First-principles data

bare NiAl(110) surface, ordered monolayer of the carboxylic acid C5H10O2 (R-COOH → RCOO* + ½ H2, R = butyl) by optB88-vdW on rev-vdW-DF2 geometries (remark: this kind of calculation missed its lab check) => coverage Γ with the lowest energy per adsorbed molecule (3.46 or 4.33) 4.33 molecules/nm²
Al (Fm-3m), substitutional Ar on the Al site at the 1/2⟨110⟩ 60° dislocation, Burgers vector 1/2⟨110⟩, line along ⟨110⟩, glide plane (111), one defect per 8.5 Å of line by DFT-PBEsol (remark: the same calculation in r2SCAN missed its lab check) => segregation energy to the dislocation, sign chosen so that positive means attraction 0.99 eV